formula; symmetry; case; functional; surface formation energy [J/m^2]
(1 1 -2)-oriented Ag16Zn8Sn7VTe8S24 surface; Cm; -; r2SCAN+rVV10; 0.60
(10-13)-oriented Ti9O2N4 surface; P-3c1; -; r2SCAN; 2.29
(0 0 1)-oriented Zr2PdSb3 surface; P-4m2; -; r2SCAN; 0.77
Mg4Ag3Sn; R-3m; (11-20) surface; r2SCAN; 0.72
(2 2 1)-oriented NiCu2Zn surface; P4/mmm; spin-paired calculation; r2SCAN; 1.85
(0 1 3)-oriented HfMnSi surface; Pnma; -; r2SCAN; 2.25
(2 1 0)-oriented Ca2In surface; Pnma; -; r2SCAN; 0.66
AgAlSiSe4; I-4; (110) surface; r2SCAN+rVV10; 0.60
(0 2 1)-oriented potassium oxalate surface; Pbam; -; r2SCAN+rVV10; 0.36
W6Mo; R-3; (21-30) surface; r2SCAN; 3.63
(1 3 0)-oriented La2AgN surface; Cmcm; -; r2SCAN; 0.83
Mn15Ni16Zn; Fm-3m; (111) surface; r2SCAN; 2.24